First-principles data

With DFT (r2SCAN), we obtain for tetragonal Y$_{5}$Ag in P4/mmm, tetragonal a N(E) within ~0.4 eV of E$_{F}$ of 1.445 states/eV per atom.